Simulation summary

PBEsol on HSE06 geometries gives C on N's site in wurtzite AlN (P63mc) (charge +2, spin 1/2, about Cs symmetry, nucleus: Al with 3 N at 1.81 Å and 1 C at 2.00 Å, 2.0 Å from the atom with the most spin) (remark: this charge is never the stable one; the ground state is unsure; the isotropic part lacks core polarization) a ²⁷Al isotropic hyperfine coupling constant of -9.42 MHz and a ²⁷Al anisotropic hyperfine constant b (A∥ = a + 2b) of 0.79 MHz.
HSE06 hybrid DFT predicts that Mg on Al's site next to a vacancy of O in α-Al2O3 (R-3c) (charge 0, spin 1/2, about C1 symmetry, nucleus: Al with 5 O at 1.80 to 1.96 Å, 2.91 Å from the atom with the most spin) (remark: the isotropic part lacks core polarization) has a ²⁷Al isotropic hyperfine coupling constant of 54.3 MHz and a ²⁷Al anisotropic hyperfine constant b (A∥ = a + 2b) of 8.13 MHz.